First-principles data

With r²SCAN+U, we obtain for Ca2CrNbO6 in P21/c (remark: without LO-TO splitting) an ω_max(Γ) of 805 1/cm.